Simulation summary

HSE06 gives Li on Zn's site next to a vacancy of Zn in wurtzite ZnO (P63mc) (charge -2, spin 1/2, about C1 symmetry, nucleus: Zn with 4 O at 1.94 to 1.99 Å, 3.48 Å from the atom with the most spin) (remark: the isotropic part lacks core polarization) a principal component of A(⁶⁷Zn) with the smallest absolute value of -0.80 MHz, an intermediate-magnitude principal value of the ⁶⁷Zn hyperfine tensor of -1.05 MHz and a largest-magnitude principal value of the ⁶⁷Zn hyperfine tensor of -1.11 MHz.